compound	symmetry	system	theory	result
TiWN2	R-3m	at 3 GPa	GGA-PBEsol	atomic volume 9.6 Å³/atom
MoFe2Al	Fm-3m, no. 225	-	GGA-PBEsol	atomic volume 12.2 Å³/atom
TaNbCo6	P-6m2, no. 187	+1.2% uniaxial deformation along [0001]	PET-OMat-S (machine-learned potential)	strain energy Es 1.757 meV per atom; uniaxial tensile stress (negative in compression) 3.812 GPa
BaSr2Ti3O9	P4/mmm, no. 123	under biaxial strain of +0.8% in the (001) plane	PET-OMat-S (machine-learned potential)	strain energy Es 1.619 meV per atom; mean in-plane normal stress in the tension-positive convention 2.538 GPa